Simulation summary

| Crystal | System | Functional | Remark | Core-level C 1s binding-energy shift (relative to C bonded to 3 H and C in gaseous EtI, after adding the adsorbate-free surface's work function) [eV] |
|---|---|---|---|---|
| O(2×2)/Ru(0001) surface with hcp-site O at 1/4 ML coverage | C atom (bonded to 3 H and C) of intact adsorbed EtI, surface coverage 0.99 nm⁻² | PBEsol ΔSCF on r2SCAN+rVV10 geometries | not checked against measurements | -1.10 |